HSE06@PBE run on KSrZrNbO6 [P42/mmc, No. 131] finished: calculated band-gap energy = 4.20 eV
optB88-vdW run on Li2HfWO6 [R3, No. 146] finished: calculated band-gap energy = 3.06 eV
r2SCAN meta-GGA run on Cd3Sn2Se2Te3 [I4mm], at 2 GPa finished: V/N = 26.8 Å^3/atom
DFT (PBEsol) run on Hf3ZrC4 [P4/mmm, No. 123] finished: heat of formation = -0.99 eV/atom
WC run on CuBiNF [P3m1, No. 156] finished: electron effective mass = 0.74 m0
DFT (PBE) run on Ga5P4As [R3m, No. 160] finished: calculated band-gap energy = 1.31 eV; vs lab value: GaP0.8As0.2 (alloy, F-43m): band gap 2.06 eV (polycrystal, indirect, photovoltaic and luminescence)
MACE-MPA-0+D3(BJ) (machine-learned potential) run on NaLaZr2O6 [Cm, No. 8] (remark: without LO-TO splitting) finished: ω_max(Γ) = 793 cm-1
r2SCAN meta-GGA run on Hf2ZrWC4 [C2/m, No. 12], ε_biax = -1% in the (100) plane finished: calculated band-gap energy = 0.00 eV